HfInS₂ (R-3m, No. 166) / SevenNet-l3i5 (machine-learned potential) / elastic constant C11 77.55 GPa / elastic constant C12 24.86 GPa / elastic constant C13 18.88 GPa / elastic constant C33 86.29 GPa / elastic constant C44 -3.47 GPa
Pb₂SnGeAs₄ (I-4, No. 82) / DFT-LDA (remark: doubtful: the cell is unstable against strain in DFT) / elastic constant C11 103.9 GPa / elastic constant C12 58.11 GPa / elastic constant C13 36.59 GPa / elastic constant C33 28.04 GPa / elastic constant C44 12.71 GPa
TiIrZnCu (F-43m, No. 216) / PET-OMAD-S (machine-learned potential) (remark: doubtful: the cell is unstable against strain in DFT) / elastic constant C11 173.2 GPa / elastic constant C12 183.0 GPa / elastic constant C44 75.29 GPa
HfNbZn₂ (Fm-3m, No. 225) / DFT (PBEsol) (remark: doubtful: the cell is unstable against strain in DFT) / elastic constant C11 88.12 GPa / elastic constant C12 171.2 GPa / elastic constant C44 81.55 GPa